DFT results

## Al8Mo3 in C2/m, #12, Cl substituting for Al in an off-center position, Al(4i), nearest neighbor Al at 2.65 Å, β = 101°
RPBE results
remark: not checked against measurements
ΔEf relative to the most stable Cl site (Al-rich limit set by E_f = 0 for a native defect): 2.89 eV
ΔEf relative to the most stable Cl site (Mo-rich limit set by E_f = 0 for a native defect): 0.52 eV
ΔEf relative to the most stable Cl site (midpoint chemical potentials): 1.26 eV